Computed values

c-silicon, copper on a lattice site, charge -2, spin 1/2, about Cs symmetry, nucleus: Si with 1 Cu at 2.31 Å and 3 Si at 2.34 to 2.37 Å, with the most spin | r²SCAN on HSE06 geometries (remark: the isotropic part lacks core polarization) | ²⁹Si Fermi contact term: -211 MHz | anisotropic HF interaction constant b for ²⁹Si (defined by A∥ = a + 2b): -24.8 MHz